At the ωB97X-D3(BJ) level, the transition state of the gas-phase reaction Hf(CH3)2Cp2 + Si(NH2)4 → Hf(CH3)2(NH2)Cp + Si(NH2)3(cyclo[CHCHCHCHCH]) (singlet path; second reactant: a molecular model of an amino group; surface modeled: silicon nitride) (remark: another of the model's groups binds in the highest saddle, which may lie too low) shows a breaking Hf–C bond length of 2.88 Å, a Mayer bond order for the Hf-C bond being cleaved of 0.27, a breaking Si–N bond length of 1.79 Å, a Mayer bond order for the Si-N bond being cleaved of 0.94, a r_Hf–N (forming bond) of 2.34 Å and a Mayer bond order of the forming Hf-N bond of 0.50.